Simulation summary

[r2SCAN+rVV10] (0001) Mg2CoGa surface [P63/mmc, No. 194]: E_vac − E_F = 3.19 eV
[an optimally tuned hybrid with spin-orbit coupling] Y2GeO5 [C2/c, No. 15]: theoretical VBM–CBM gap = 6.88 eV
[r2SCAN+rVV10] RbTiO(OH)3 [R-3, No. 148]: stabilisation energy of the self-trapped hole relative to the delocalised hole = 1.03 eV, ε_STH − ε_VBM = 2.73 eV, O-site self-trapped hole (STH) level above the valence band edge = 2.73 eV
[HSE06] tetragonal zircon BiVO4 [I41/amd, No. 141]: formation energy from the elements = -1.97 eV/atom
[r2SCAN] RePt2 [P63/mmc, No. 194]: ρ = 21.24 g/cc, ΔE vs. competing phases = 77 meV per atom, E_coh = 6.32 eV/atom, D(E_F) = 0.88 per eV per atom
[HSE06] Li2Mg2O3 [R-3m, No. 166]: theoretical smallest direct band-gap energy E_g,dir = 6.64 eV
[r2SCAN] (10-10) AlTi4N4 surface [P63/mmc, No. 194]: E_vac − E_F = 3.88 eV
[HSEsol] YAuO2 [R-3m, No. 166]: theoretical VBM–CBM gap = 3.44 eV
[r2SCAN+rVV10] (1 1 0) Th3Tl5 surface [Cmcm, No. 63]: E_vac − E_F = 3.83 eV
[r2SCAN] Sr2Sb2O7 [Fd-3m]: formation energy from the elements = -2.25 eV/atom
[r2SCAN] La2O2(CN2) [P-3m1, No. 164]: cell volume per atom = 16.6 Å^3/atom
[HSE06] Zn10Ti19O48 [P2/m]: ρ = 4.38 g/cc, ΔE vs. competing phases = 56 meV per atom